{"formula": "Y8Sc7SbO24", "sg": "P-1, triclinic", "case": "(20-3) facet", "xc": "r²SCAN", "specific surface energy [J/m²]": 1.17}
{"formula": "Pb18TiSiO22", "sg": "I4, tetragonal", "case": "(112) facet", "xc": "r2SCAN+rVV10", "remark": "may be polar", "specific surface energy [J/m²]": 0.59}
{"formula": "Al2SeS2", "sg": "I41md", "case": "(110) surface", "xc": "r²SCAN", "specific surface energy [J/m²]": 0.53}
{"formula": "Sc4Te5", "sg": "C2/m, monoclinic", "case": "(101) facet", "xc": "r²SCAN", "specific surface energy [J/m²]": 0.36}
{"formula": "Zr2O", "sg": "P312, trigonal", "case": "(10-11) facet", "xc": "r2SCAN+rVV10", "specific surface energy [J/m²]": 2.20}
{"formula": "MnZr24W7N48", "sg": "Cm", "case": "(021) surface", "xc": "r²SCAN", "specific surface energy [J/m²]": 1.01}
{"formula": "TcRu3", "sg": "P63/mmc, hexagonal", "case": "(0001) facet", "xc": "r²SCAN", "specific surface energy [J/m²]": 2.78}
{"formula": "OsSb", "sg": "P63/mmc, hexagonal", "case": "(21-30) facet", "xc": "r²SCAN", "specific surface energy [J/m²]": 1.30}
{"formula": "Ti2Zn5Ge", "sg": "Pbam, orthorhombic", "case": "(201) facet", "xc": "r²SCAN", "specific surface energy [J/m²]": 1.63}
{"formula": "ScHfRh2", "sg": "Fm-3m, cubic", "case": "(331) facet", "xc": "r²SCAN", "specific surface energy [J/m²]": 1.73}
{"formula": "YRu2SiC", "sg": "Cmcm", "case": "(110) surface", "xc": "r²SCAN", "specific surface energy [J/m²]": 2.16}
{"formula": "ScPtCd", "sg": "P-62m, hexagonal", "case": "(30-31) facet", "xc": "r²SCAN", "specific surface energy [J/m²]": 1.17}